[DFT (PBEsol)] SnRu2Ba (No. 166): elastic constant C12 = 135.7 GPa, elastic constant C13 = 15.99 GPa, elastic constant C33 = 95.50 GPa, elastic constant C44 = 12.38 GPa, largest spin moment on one atom = 0.369 μB, Poisson's ratio (Hill average) = 0.348
[PBEsol on HSE06 bands + SOC] InAl2As3 (I-4m2): electron mobility at 300 K (mean over directions) = 3273 cm²/(V s), electron mobility at 300 K (in the basal plane) = 3292 cm²/(V s), electron mobility at 300 K (along c) = 3235 cm²/(V s), hole mobility at 300 K (mean over directions) = 285.1 cm²/(V s), hole mobility at 300 K (in the basal plane) = 318.9 cm²/(V s), hole mobility at 300 K (along c) = 217.7 cm²/(V s)
[OFR2] HgZnCd2Te4 (No. 6): hole mass (harmonic mean over directions) = 0.162 m_e
[LC-ωPBE+SOC] PtCl3I (No. 12), ε_biax = -1.2% in the (001) plane: calculated band gap = 5.86 eV
[hybrid DFT (HSE06)] MgSr2BaSi2O8 (No. 164): density = 4.709 g/cm³, mean distance to the nearest neighbour = 1.849 Å, lattice constant a = 5.502 Å, lattice constant c = 7.009 Å, mean distance from the Sr site to its 4 nearest neighbours = 2.659 Å
[M06-SX] In3MgBa (No. 119): calculated band gap = 0.00 eV
[DFT (PBEsol)] PtMgLiAs (No. 216) (remark: without LO-TO splitting): highest zone-center phonon frequency = 339 cm-1
[DFT (PBEsol)] Ca6Te2Se3 (No. 12): bulk modulus = 39 GPa
[DFT (PBEsol)] Pt2Co3Fe (No. 10): formation energy = -0.04 eV/atom
[DFT (PBEsol)] ZnAgAu2 (No. 166): elastic Debye temperature = 185.2 K
[DFT (PBEsol)] 15R-silicon carbide (No. 160), -1.6% uniaxial deformation along [11-20]: calculated band gap = 1.67 eV; vs experiment: unstrained SiC (15R, R3m): band gap 3.02 eV
[MS1] Hg3Te2I2 (No. 199): mean electron effective mass = 0.27 m_e